DFT results

formula, space group, case, functional, remark, result, measured
the gas-phase dissociative ionization e⁻ + InMe2Cl → InMeCl⁺ + CH3 + 2 e⁻, -, -, B2GP-PLYP-D3(BJ)//ωB97X-D3(BJ), not checked against measurements, thermodynamic threshold (T = 0 K) 9.51 eV, -
rhodium metal (Rh), Fm-3m, neutral vacancy (V_Rh), r²SCAN, not checked against measurements, formation energy 1.81 eV, Rh (Fm-3m): vacancy formation energy 1.71 eV
monoclinic hafnia, P21/c, "fluorine-nitrogen pair (F_O–N_i), minimum-energy configuration at every charge state", DD-r²SCAN, the pair may not be bound; not checked against measurements, "transition level ε(+2/+3) measured from the VBM 2.32 eV; pressure coefficient of the (+3/+2) transition level relative to the valence band maximum -14 meV/GPa; shift per unit pressure of the (+3/+2) trap depth measured from the conduction band edge, E_C − E_T 22 meV/GPa", -
an isolated pair of neutral Zr and Tl atoms, -, "lowest electronic state found, head-on collision, by centre-of-mass energy", scalar-relativistic ωB97M-V, "not checked against measurements; lacks spin-orbit coupling, which matters here", closest-approach distance at 1 eV 2.274 Å; closest-approach distance at 3 eV 2.106 Å; closest-approach distance at 10 eV 1.841 Å; closest-approach distance at 30 eV 1.561 Å; closest-approach distance at 100 eV 1.245 Å, -